First-principles data

bare (100) face of TiN, RuO4 adsorbed on a full inhibitor layer of diethyl sulfide (bound by Et2S → C2H5S* + C2H5*; 2.2 per nm²), 1.78 nm² surface unit cell / transition-state theory on rev-vdW-DF2//r2SCAN+rVV10 (remark: not checked against measurements; its electronic state is in doubt; with estimated vibrations) / Arrhenius desorption activation energy of the intact molecule at 250 °C: 4.48 eV / log10 of the first-order rate constant for molecular desorption in s⁻¹ at 150 °C: -35.6 / log10 of the first-order rate constant for molecular desorption in s⁻¹ at 250 °C: -25.3 / log10 of the first-order rate constant for molecular desorption in s⁻¹ at 350 °C: -18.4
clean W(110) surface, reaction [C4H10O3Si]H* + Hf(NMe2)4 → [C4H10O3Si]Hf(NMe2)3* + HNMe2 (Hf(NMe2)4 = tetrakis(dimethylamido)hafnium) at a full inhibitor layer of butyltrihydroxysilane (bound by Si(nBu)(OH)3 → SiC4H11O3* + ½ H2; 5.4 per nm²), less one molecule per cell,, 1.48 nm² surface unit cell / rev-vdW-DF2//r2SCAN+rVV10 (remark: not checked against measurements; the reference layer relaxed to a lower form) / TS energy relative to separated reactants: 0.99 eV / activation barrier from the adsorbed state: 1.53 eV / ΔE, separated reactants → adsorbed products: 0.61 eV / energy of the separated products relative to the separated reactants: 0.42 eV
methylated amorphous SiO2 (a model of SiOCH), with 2.8 Si-CH3 and 1.4 OH per nm², carrying the product of O-H* + Ru(dmpd)2 → O-Ru(dmpd)* + Hdmpd, reaction Ru(dmpd)* + H2 → RuH* + Hdmpd, 1.45 nm² cell / rev-vdW-DF2//r2SCAN+rVV10 (remark: not checked against measurements; a spin crossing wasn't calculated; one patch of a glass that a learned potential made; the precursor's own reaction is doubtful; the slab may have a lower form) / activation barrier from the adsorbed state: 0.28 eV / TS energy relative to separated reactants: -0.16 eV
clean Ru(0001) surface, reaction Ru(chd)(CO)3 → Ru(chd)(CO)2* + CO* (Ru(chd)(CO)3 = tricarbonyl(1,3-cyclohexadiene)ruthenium) at a full inhibitor layer of (dimethylamino)trimethylsilane (bound by SiMe3(NMe2) → SiC5H14N* + ½ H2; 1.9 per nm²), surface cell area 1.57 nm², p = 10 Pa / transition-state theory on optB88-vdW//r2SCAN+rVV10 (remark: not checked against measurements; from a constrained structure, not a true saddle; may include the layer's own decomposition; the inhibitors move aside, over an unknown barrier; the rate leaves out the wait in a deeper state, so may be far too fast; the top may be a constrained point on the way into the layer; with estimated vibrations) / log10 of net reaction events per site per second at 150 °C, disregarding competing reactions: 4.2
bare Cu(111), reaction Ru(PhEt)(Et-chd) → Ru(PhEt)* + Et-chd* (Ru(PhEt)(Et-chd) = (1-ethyl-1,4-cyclohexadiene)(ethylbenzene)ruthenium) at a full inhibitor layer of acetic acid (bound by AcOH → C2H3O2* + ½ H2; 6.7 per nm²), 1.48 nm² cell, gas at 10 Pa / transition-state theory on r2SCAN+rVV10 (remark: not checked against measurements; a surface atom is drawn up, over an unknown barrier; from a constrained structure, not a true saddle; with estimated vibrations) / log10 of the pre-exponential factor for the reaction from the adsorbed state in s⁻¹ at 250 °C: 15.9 / log10(k/s⁻¹) from the adsorbed state at 250 °C: -13.5
amorphous HfO2 surface with 6.7 F atoms per nm², tricarbonyl(trimethylenemethane)ruthenium adsorbed on a full inhibitor layer of butanethiol (bound by BuSH + F* → C4H9S* + HF; 4.2 per nm²), less one molecule per cell,, surface cell area 1.19 nm², p = 10 Pa / transition-state theory on ωB97M-V//r2SCAN+rVV10 (remark: not checked against measurements; one patch of a glass that a learned potential made; the slab has a lower form; with estimated vibrations) / base-10 logarithm of the equilibrium fractional coverage of the intact adsorbate at 250 °C, without reactions: -6.2